DFT results

Ga2AlN3 (space group Imm2) was studied in full matrix elements in PBEsol, on HSE06's bands, where its hole mobility calculated with full matrix elements equals 47 cm² V⁻¹ s⁻¹. mercury beryllium selenide (HgBeSe2) (space group No. 122) was studied in full matrix elements in PBEsol, on HSE06's bands, where its hole mobility calculated with full matrix elements equals 51 cm² V⁻¹ s⁻¹. Within full matrix elements in PBEsol, on HSE06's bands, CaPtO3 (space group Cmcm) is found to have a hole mobility calculated with full matrix elements of 3.2 cm² V⁻¹ s⁻¹. tetragonal BaO2 (carriers: holes) was studied in full matrix elements in PBEsol, on HSE06's bands, where its hole mobility calculated with full matrix elements equals 2 cm² V⁻¹ s⁻¹. indium sulfide (InS) (space group No. 194) was studied in full matrix elements in PBEsol, on HSE06's bands, where its hole mobility calculated with full matrix elements equals 77 cm² V⁻¹ s⁻¹. Within full matrix elements in PBEsol, on HSE06's bands, Al2MgSiN4 (space group No. 121) is found to have a hole mobility calculated with full matrix elements of 11 cm² V⁻¹ s⁻¹. zinc-blende GaP (space group F-43m) (carriers: holes) was studied in full matrix elements in PBEsol, on HSE06's bands, where its hole mobility calculated with full matrix elements equals 260 cm² V⁻¹ s⁻¹. Within full matrix elements in PBEsol, on HSE06's bands, NaAsS2 (space group P21/c) is found to have a hole mobility calculated with full matrix elements of 17 cm² V⁻¹ s⁻¹.